Task: estimate the HSE result for the v_Ga× defect (site 1 of 3) in monoclinic ordered In0.375Ga0.375Al0.25Sb (Cm, No. 8) (48-atom simulation cell, with respect to the elemental phases) (remark: doubtful: it includes the strain energy of another functional's geometry).
Answer: E_f 2.66 eV

Task: estimate the OFR2 result for the Ir_i× defect in tetragonal Mg2IrSi2 (P4/mbm, No. 127) (40-atom simulation cell, with respect to the elemental phases) (remark: doubtful: it includes the strain energy of another functional's geometry).
Answer: E_f -0.25 eV

Q: What does AM05 give for the v_Si× defect (3-fold site) in trigonal Sc3Si5 (P31m, No. 157) (Sc-rich limit, 24-atom supercell) (remark: doubtful: it includes the strain energy of another functional's geometry)?
A: The E_f is 0.24 eV.

Task: estimate the HSE result for the v_O× defect (site 2 of 5) in trigonal zinc oxide (P3m1, No. 156) (O-rich limit, 30-atom supercell) (remark: doubtful: it includes the strain energy of another functional's geometry).
Answer: E_f 4.02 eV

Task: estimate the HSE result for a neutral Ti vacancy (site 5 of 5) in WTi5C4Si2 (P3m1) (48-atom cell, from the pure elements) (remark: doubtful: it includes the strain energy of another functional's geometry).
Answer: E_f 6.85 eV

Q: What does PET-OMAD-S (machine-learned potential) give for the v_Sb× defect (site 2 of 2) in monoclinic BiSb2GaTe6 (Cm, No. 8) (30-atom simulation cell, with respect to the elemental phases) (remark: doubtful: it includes the strain energy of another functional's geometry)?
A: The E_f is 1.74 eV.

Task: estimate the r²SCAN result for the v_Au× defect in monoclinic MgAu2O4 (C2/c, No. 15) (28-atom simulation cell, with respect to the elemental phases).
Answer: E_f 3.53 eV

Task: estimate the r2SCAN+rVV10 result for the Pt_Pd× defect in orthorhombic FePtPdNi5 (Pmmm, No. 47) (32-atom simulation cell, with respect to the elemental phases).
Answer: E_f -0.36 eV

Task: estimate the SevenNet-0 (machine-learned potential) result for the H_i× defect in tetragonal La5Ga2Sn (I4/mcm, No. 140) (32-atom simulation cell, with respect to the elemental phases).
Answer: E_f -0.89 eV

Q: What does r²SCAN give for the Si_Mn× defect (site 1 of 3) in orthorhombic Mn5Co6Si (Immm, No. 71) (24-atom simulation cell, with respect to the elemental phases)?
A: The E_f is -1.02 eV.

Q: What does vdW-DF-cx give for the P_In× defect in monoclinic InGa2P2Sb (Cm, No. 8) (36-atom simulation cell, with respect to the elemental phases) (remark: doubtful: it includes the strain energy of another functional's geometry)?
A: The E_f is 1.99 eV.

Task: estimate the r2SCAN+D3(BJ)-ATM result for the Cu_i× defect in rhombohedral Na2LiIrCl6 (R3, No. 146) (40-atom simulation cell, with respect to the elemental phases).
Answer: E_f 1.92 eV

Task: estimate the PET-MAD-S 1.6 (machine-learned potential) result for the Cd_i× defect in cubic FrCdCl3 (Pm-3m, No. 221) (40-atom simulation cell, with respect to the elemental phases).
Answer: E_f 3.03 eV

Task: estimate the HSE result for the v_P× defect (site 2 of 4) in trigonal ordered Hf0.25Zr0.75P (P3m1, No. 156) (32-atom simulation cell, with respect to the elemental phases) (remark: doubtful: it includes the strain energy of another functional's geometry).
Answer: E_f 3.98 eV

Q: What does PET-OMat-S (machine-learned potential) give for the v_B× defect in tetragonal tetraberyllium boride (P4/nmm, No. 129) (B-rich limit, 40-atom supercell)?
A: The E_f is 1.87 eV.

Task: estimate the r²SCAN result for the v_Te× defect (site 7 of 7) in monoclinic Pb4Cd2SnTe7 (Cm, No. 8) (42-atom simulation cell, with respect to the elemental phases).
Answer: E_f 2.23 eV

Task: estimate the r²SCAN result for a neutral Hf vacancy in HfGe (Fm-3m) (32-atom cell, Ge-rich).
Answer: E_f 2.77 eV

Q: What does HSE give for the Sc_Ga× defect (site 1 of 3) in orthorhombic Sc6InGa5 (Immm, No. 71) (24-atom simulation cell, with respect to the elemental phases) (remark: doubtful: it includes the strain energy of another functional's geometry)?
A: The E_f is 0.83 eV.

Q: What does PET-MAD-S 1.6 (machine-learned potential) give for the H_i× defect in orthorhombic Pb7Se4Te3 (Immm, No. 71) (28-atom simulation cell, with respect to the elemental phases)?
A: The E_f is 1.33 eV.

Task: estimate the GGA-PBEsol result for the Va_Se× defect (next to 3 Mn) in rhombohedral Mn3GaVSe8 (R3m, No. 160) (26-atom simulation cell, with respect to the elemental phases) (remark: doubtful).
Answer: E_f 2.02 eV

Task: estimate the r²SCAN result for the v_Si× defect (site 3 of 7) in orthorhombic Si13C (Imm2, No. 44) (C-rich limit, 28-atom supercell).
Answer: E_f 4.03 eV

Q: What does r²SCAN give for a neutral Ag vacancy in Rb2AgBr3Cl (Amm2) (28-atom cell, from the pure elements)?
A: The E_f is 2.04 eV.

Task: estimate the r²SCAN result for the C_i× defect in rhombohedral Ti3Al2 (R-3m, No. 166) (Ti-rich limit, 35-atom supercell).
Answer: E_f -0.37 eV

Q: What does PET-OMAD-S (machine-learned potential) give for the v_S× defect (site 2 of 3) in rhombohedral TiSn3S7Se (R3m, No. 160) (24-atom simulation cell, with respect to the elemental phases) (remark: doubtful)?
A: The E_f is 1.14 eV.